Computed values

compound & symmetry & theory & remark & result & experiment \\
\hline
LiNZn & No. 186 & rev-vdW-DF2 & - & density 4.22 g/cm³; energy above competing phases 96 meV/atom & LiNZn (antifluorite type, F-43m): density = 4.61 g/cm³ \\
NaBa2PbH & P4/mmm & r2SCAN meta-GGA & - & formation energy -0.56 eV per atom & - \\
LaNbO₄ & No. 14 & r2SCAN meta-GGA & - & magnetic moment 0.00 μB per atom & - \\
HoZrSb & I4/mmm & r2SCAN+rVV10 & 4f moments left out & magnetic moment 0.00 μB per atom & - \\
CaCo₂O₆Pd & No. 12 & r2SCAN meta-GGA & - & magnetic moment 0.00 μB per atom & - \\
BaBi₂Li₂ & No. 129 & r2SCAN+rVV10 & - & density 6.79 g/cm³; energy above competing phases -22 meV/atom; cohesive energy 2.95 eV/atom; states at Fermi level 0.39 per eV per atom & - \\
InO₆Pb₂Ta & No. 146 & r2SCAN meta-GGA & - & electronic permittivity by r2SCAN 5.58 & - \\
AlCuGa & No. 216 & r2SCAN meta-GGA & - & formation energy -0.17 eV per atom & - \\
HfTe & No. 187 & r2SCAN meta-GGA & - & formation energy -0.78 eV per atom & - \\
HNaPd & No. 123 & DFT (PBEsol) & - & formation energy -0.17 eV per atom & - \\
GaNaO₆Se₂ & No. 62 & HSE06, on the structure from r2SCAN, of the electrons alone, at long wavelengths & - & birefringence in HSE06 0.100; refractive index in HSE06 1.791 & - \\
Li₇Se₂Tl & No. 139 & DFT (PBE) & - & volume 18.4 Å³ per atom & - \\
AgBr₄Cl₂Cs₂Ge & No. 164 & r2SCAN+rVV10 & - & magnetic moment 0.00 μB per atom & - \\
AlCoFeTi & No. 129 & DFT (PBEsol) & - & calculated band gap 0.00 eV & - \\
cubic antiperovskite Ba₃OSn & - & r2SCAN meta-GGA & - & density 5.55 g/cm³; energy above competing phases -58 meV/atom; cohesive energy 4.07 eV/atom; states at Fermi level 0.02 per eV per atom & - \\
As₂KPt₂Y & No. 194 & anisotropic Eliashberg theory in PBEsol & - & superconducting temperature by anisotropic Eliashberg theory 6.1 K & - \\